Within DFT-LDA, WNi4 (I4/m) is found to have a ΔHf of -0.15 eV/atom.
K2AlGaS4 (C2) was studied in DFT (PBEsol), where its static dielectric constant κ equals 7.9.